LAK on r2SCAN geometries predicts that an O atom (bonded to 2 Ga and 2 Zn; 3.67 Å from the defect) at interstitial H (charge -1; as a hydroxyl; nearest metals Ga at 2.5 Å, Zn at 2.5 Å, In at 3.0 Å, In at 3.0 Å and Ga at 3.0 Å) in amorphous mixed oxide of indium, gallium and zinc in the atomic proportions 1:3:6 (remark: such values missed their lab check; a learned potential made the glass; it may ionize in a larger cell; metals trap two of the electrons, and in HSE06 such forms are almost never as stable as charge +1) has a quadrupole coupling C_Q of ¹⁷O of 1.90 MHz. LAK on r2SCAN geometries gives an O atom (bonded to 2 Ga and 1 Zn; 2.73 Å from the defect) at an O vacancy with one H 2.6 Å away (charge -1; as H on metal; the missing O was bonded to 1 In, 1 Ga and 1 Zn; the metals nearest to the vacant site are In at 1.5 Å, Ga at 1.6 Å, Ga at 2.6 Å, Ga at 3.5 Å and Ga at 3.6 Å) in a-InGaZnO4 (remark: such values missed their lab check; a learned potential made the glass; the structure isn't a minimum in HSE06; metals trap two of the electrons, and in HSE06 such forms are almost never as stable as charge +1) a quadrupole coupling C_Q of ¹⁷O of 3.80 MHz. r2SCAN predicts that an O atom (bonded to 1 In, 1 Ga and 1 Zn at 1.87 to 2.09 Å) in amorphous In-Ga-Zn oxide (In:Ga:Zn = 3:2:1) (defect-free, quenched sample 6) (remark: such values missed their lab check; a learned potential made the glass) has a quadrupole coupling C_Q of ¹⁷O of 6.15 MHz and a field-gradient asymmetry η of 0.18. HSE06 on r2SCAN geometries predicts that an O atom (bonded to 1 In and 2 Ga at 1.83 to 2.11 Å) in amorphous In-Ga-Zn oxide (In:Ga:Zn = 3:1:1) (defect-free, quenched sample 5) (remark: such values missed their lab check; a learned potential made the glass) has a quadrupole coupling C_Q of ¹⁷O of 4.99 MHz. r2SCAN gives an O atom (bonded to 1 In, 1 Ga and 1 Zn at 1.83 to 2.13 Å) in amorphous mixed oxide of indium, gallium and zinc in the atomic proportions 10:1:1 (melt-quench model no. 7, without defects) (remark: such values missed their lab check; a learned potential made the glass; the sign means little, as η is near 1) a quadrupole coupling C_Q of ¹⁷O of -4.38 MHz and a field-gradient asymmetry η of 0.91. HSE06 on r2SCAN geometries predicts that an O atom (bonded to 1 In and 2 Ga at 1.85 to 2.16 Å) in amorphous mixed oxide of indium, gallium and zinc in the atomic proportions 2:3:1 (melt-quench model no. 7, without defects) (remark: such values missed their lab check; a learned potential made the glass) has a quadrupole coupling C_Q of ¹⁷O of 5.66 MHz. r2SCAN predicts that an O atom (neighbours Zn at 2.00 Å (which has 4 O), Zn at 2.00 Å (4 O), Zn at 2.09 Å (4 O), In at 2.16 Å (5 O); 3.21 Å from the defect) at an O vacancy (charge 0; the missing O was bonded to 2 In and 2 Zn; nearest metals In at 1.5 Å, In at 2.0 Å, Zn at 2.5 Å, Zn at 2.9 Å and Zn at 3.0 Å) in amorphous In-Zn oxide (In:Zn = 1:3) (remark: such values missed their lab check; a learned potential made the glass; includes a lasting rearrangement of the glass) has a quadrupole coupling C_Q of ¹⁷O of 2.65 MHz and a field-gradient asymmetry η of 0.09. LAK on r2SCAN geometries gives an O atom (bonded to 2 In and 2 Zn; 3.45 Å from the defect) at an O vacancy holding one H (charge +1; as H on metal; the missing O was bonded to 1 In and 3 Zn; nearest metals In at 1.8 Å, Zn at 2.1 Å, Zn at 2.3 Å, Zn at 3.1 Å and Zn at 3.3 Å) in a-InZnO (In:Zn = 1:1) (remark: such values missed their lab check; a learned potential made the glass; includes a lasting rearrangement of the glass) a quadrupole coupling C_Q of ¹⁷O of 2.57 MHz.